HSE06 predicts that N on O's site next to a vacancy of Mg in MgO (space group Fm-3m) (charge +1, spin 1, about Cs symmetry, nucleus: Mg with 5 O at 1.94 to 2.16 Å and 1 N at 2.17 Å, 2.17 Å from the atom with the most spin) (remark: the isotropic part lacks core polarization) has an isotropic hyperfine constant a(²⁵Mg) of 1.08 MHz and a b(²⁵Mg) = (A∥ − a)/2 of -0.52 MHz.
HSE06 gives the H_i–Y_Zr complex in ordered Hf0.5Zr0.5O2 (space group Pc, no. 7) (polar orthorhombic phase, Hf and Zr in alternate (001) planes, charge -1, spin 1/2, about C1 symmetry, nucleus: Zr with 7 O at 2.04 to 2.31 Å, 3.55 Å from the atom with the most spin) (remark: not checked against measurements; this charge is never the stable one) a ⁹¹Zr quadrupole coupling constant CQ of 21.5 MHz and a ηQ of 0.70.